Computed values

formula & symmetry & system & method & remark & result \\
\hline
Au$_4$CuMg$_2$ & I4/mmm, No. 139 & - & DFT (PBEsol) & doubtful & density of states within about 0.2 eV of the Fermi energy 0.327 states/eV per atom \\
PbSn$_7$ & P$\bar{4}$3m, No. 215 & - & PET-MAD-S 1.6 (machine-learned potential) & - & Hill shear modulus 17.73 GPa; Young's modulus (Voigt–Reuss–Hill average) 45.93 GPa; highest Γ-point phonon frequency of the simulation cell 176.4 cm⁻¹; enthalpy of mixing ΔH$_{mix}$ with respect to pure Fd$\bar{3}$m tin and Fd$\bar{3}$m lead 10.57 meV per atom; Poisson's ratio (Voigt–Reuss–Hill average) 0.295; isotropic aggregate V$_P$ 3.209 km/s \\
MoPt$_2$Se$_4$Te$_2$ & C2/m, No. 12 & - & rVV10 & - & magnetic moment 0.26 μB per atom \\
BiO$_4$Sb & I4$_1$/a, No. 88 & - & HSE06 hybrid DFT & - & lowest ω$_{opt}$(Γ) (< 0 if imaginary) 61.35 cm⁻¹ \\
α-O & C2/m & at 3 GPa & rVV10 & without LO-TO splitting & highest Γ-point phonon frequency 1502 cm⁻¹ \\
BeSe$_4$Zn$_3$ & P3m1, No. 156 & - & MGGAC & - & calculated band gap 3.18 eV \\
ScZr3 & Pmm2 & - & MACE-MPA-0 (machine-learned potential) & - & bulk modulus K 80 GPa \\
zinc-blende CuO & - & -2.4% [110] uniaxial strain & HSE06 hybrid DFT & doubtful: the cells may differ in a second way, such as a distortion that only some of them made, so their differences needn't come from the stated change & density of states within about 0.2 eV of the Fermi energy 0.760 states/eV per atom; E$_{strain}$ 0.102 meV per atom; uniaxial stress σ (positive in tension) 1.188 GPa \\
ordered Cd$_{0.25}$Zn$_{0.75}$S & Amm2, No. 38 & - & PET-MAD-S 1.6 (machine-learned potential) & - & volume per atom 21.0 Å^3/atom \\
AgAuCu$_2$ & P2/m, No. 10 & keeping the Pd$_2$AgAu lattice & DFT-LDA & - & density of states within about 0.2 eV of the Fermi energy 0.316 states/eV per atom; mean Fermi velocity ⟨v$_F$⟩ 10.39 10⁵ m/s \\
ordered Ni$_4$Sn$_{0.5}$Ge$_{0.5}$ & C2/m, No. 12 & - & MACE-MPA-0 (machine-learned potential) & - & bulk modulus K 138 GPa \\
BrHfI$_5$Na$_2$ & I4mm, No. 107 & - & r2SCAN meta-GGA & - & calculated lowest direct band-gap energy E$_{dir}$ 2.322 eV \\
Ge$_3$Pt$_4$SiTi$_4$ & Pmm2, No. 25 & - & PET-OMat-S (machine-learned potential) & - & volume per atom 17.7 Å^3/atom \\
Y3ZnIn2 & P4/mmm & - & PET-OMat-S (machine-learned potential) & - & volume per atom 25.4 Å^3/atom \\
MgN$_4$Si$_2$Zn & I$\bar{4}$, No. 82 & - & vdW-DF & doubtful: it includes the strain energy of another functional's geometry & formation enthalpy -1.12 eV/atom \\
CsRbMg2Sb2 & P4mm & - & vdW-DF3-opt1 & - & lowest ω$_{opt}$(Γ) (< 0 if imaginary) 56.97 cm⁻¹ \\
Bi$_2$O$_2$Te & I4/mmm, No. 139 & +1.6% equibiaxial strain in (110), other strain components zero & DFT (PBEsol) & - & density of states within about 0.2 eV of the Fermi energy 0.068 states/eV per atom; E$_{strain}$ 5.593 meV per atom; direction-averaged in-plane stress σ$_{ip}$ (positive for tension) 2.688 GPa \\
In$_2$S$_3$SeZn & Cm, No. 8 & - & r2SCAN meta-GGA & - & electron band mass 0.19 mₑ \\
Mg$_3$S$_5$SeZn$_3$ & P3m1, No. 156 & - & HSE06 hybrid DFT & - & calculated band gap 2.93 eV \\
MgO$_3$Pt & R3c, No. 161 & - & MACE-MPA-0 (machine-learned potential) & - & Hill shear modulus 72.57 GPa; Young's modulus (Voigt–Reuss–Hill average) 191.3 GPa; elastic modulus C$_{11}$ 270.7 GPa; elastic modulus C$_{12}$ 133.3 GPa; elastic modulus C$_{13}$ 135.1 GPa; elastic modulus C$_{33}$ 234.7 GPa \\
Cu$_2$GeS$_3$ & Imm2, No. 44 & -2.25% [010] uniaxial strain & MACE-MPA-0 (machine-learned potential) & - & volume per atom 18.5 Å^3/atom \\
CsMgAgS2 & Cmme & - & PET-OMAD-S+D3(BJ) (machine-learned potential) & - & formation enthalpy -1.11 eV/atom \\
Ca4S3Se & P4/mmm & at 1 GPa & r2SCAN meta-GGA & - & volume per atom 23.5 Å^3/atom \\
Ag$_2$Br$_6$Te & R$\bar{3}$, No. 148 & - & rVV10 & - & formation enthalpy -0.61 eV/atom \\